Computed values

MnGaGe (space group P4/nmm), substitutional tin impurity at the manganese site (Sn_Mn), site fraction 1/8 | PBEsol+DMFT | highest long-lived on-site d-electron moment in the paramagnetic (PM) phase: 2.725 μ_B | instantaneous d-shell moment (maximum over sites): 3.099 μ_B
LaMnO3 (space group Pnma) | PBEsol+DMFT | highest long-lived on-site d-electron moment in the paramagnetic (PM) phase: 3.863 μ_B | instantaneous d-shell moment (maximum over sites): 3.996 μ_B
MnAl (space group P4/mmm) | PBEsol+DMFT | highest long-lived on-site d-electron moment in the paramagnetic (PM) phase: 2.258 μ_B | instantaneous d-shell moment (maximum over sites): 2.756 μ_B
Cr3Si (space group Pm-3n), substitutional iron impurity at the silicon site (Fe_Si), 25% Fe-doped | PBEsol+DMFT | highest long-lived on-site d-electron moment in the paramagnetic (PM) phase: 1.054 μ_B | instantaneous d-shell moment (maximum over sites): 2.061 μ_B
Ta2WMo8 (space group C2/m) | PBEsol+DMFT | highest long-lived on-site d-electron moment in the paramagnetic (PM) phase: 0.070 μ_B | instantaneous d-shell moment (maximum over sites): 1.744 μ_B | quasiparticle mass renormalization: 1.072
HfMnIr2(110) slab (space group Fm-3m), thickness t = 8.9 Å | PBEsol+DMFT | highest long-lived on-site d-electron moment in the paramagnetic (PM) phase: 4.068 μ_B | instantaneous d-shell moment (maximum over sites): 4.155 μ_B
TiAu2(101) slab (space group I4/mmm), thickness t = 9.5 Å | PBEsol+DMFT | highest long-lived on-site d-electron moment in the paramagnetic (PM) phase: 0.557 μ_B | instantaneous d-shell moment (maximum over sites): 1.715 μ_B | quasiparticle mass renormalization: 1.436
Nb2Mn3Al (space group P6_3/mmc), substitutional zirconium impurity at the niobium site (Zr_Nb), site fraction 1/12 | PBEsol+DMFT | highest long-lived on-site d-electron moment in the paramagnetic (PM) phase: 0.898 μ_B | instantaneous d-shell moment (maximum over sites): 2.186 μ_B
YMnRuC2 (space group I-4m2), substitutional cobalt impurity at the ruthenium site (Co_Ru), site fraction 1/5 | PBEsol+DMFT | highest long-lived on-site d-electron moment in the paramagnetic (PM) phase: 0.953 μ_B | instantaneous d-shell moment (maximum over sites): 2.083 μ_B
TaW2Mo (space group Fm-3m) | PBEsol+DMFT | highest long-lived on-site d-electron moment in the paramagnetic (PM) phase: 0.056 μ_B | instantaneous d-shell moment (maximum over sites): 1.731 μ_B | quasiparticle mass renormalization: 1.019
TiV2C2 (space group Immm) | PBEsol+DMFT | highest long-lived on-site d-electron moment in the paramagnetic (PM) phase: 0.092 μ_B | instantaneous d-shell moment (maximum over sites): 1.759 μ_B
Fe2NiTe2 (space group Ibam), nanosheet, 2 monolayers | PBEsol+DMFT | highest long-lived on-site d-electron moment in the paramagnetic (PM) phase: 2.392 μ_B | instantaneous d-shell moment (maximum over sites): 2.658 μ_B
AlSb (space group F-43m), substitutional chromium impurity at the aluminum site (Cr_Al), site fraction 1/16 | PBEsol+DMFT | highest long-lived on-site d-electron moment in the paramagnetic (PM) phase: 4.064 μ_B | instantaneous d-shell moment (maximum over sites): 4.197 μ_B
MnRu2As (space group P4/mmm) | PBEsol+DMFT | highest long-lived on-site d-electron moment in the paramagnetic (PM) phase: 3.453 μ_B | instantaneous d-shell moment (maximum over sites): 3.641 μ_B
La2Ni2GeAs (space group Amm2) | PBEsol+DMFT | highest long-lived on-site d-electron moment in the paramagnetic (PM) phase: 0.093 μ_B | instantaneous d-shell moment (maximum over sites): 1.018 μ_B | quasiparticle mass renormalization: 1.246
MnAl2Ge(001) slab (space group Cmcm), thickness t = 3.9 Å | PBEsol+DMFT | highest long-lived on-site d-electron moment in the paramagnetic (PM) phase: 0.999 μ_B | instantaneous d-shell moment (maximum over sites): 2.183 μ_B | quasiparticle mass renormalization: 2.213